Calculated properties

| formula | case | functional | remark | ground-state Bader charge of In [e] | Bader charge of In with the core hole (hole charge included) [e] | difference between the highest and lowest initial-state In 3d5/2 shifts of like atoms [eV] |
|---|---|---|---|---|---|---|
| fluorinated bixbyite In2O3(111) at a coverage of 10.1 F atoms nm⁻² | surface In atom (bonded to 2 F and 4 O; 2.1 Å below the surface's top heavy atom; one of 7 alike) | r2SCAN on r2SCAN+rVV10 geometries | one of several forms of this termination | 2.03 | 2.48 | 0.61 |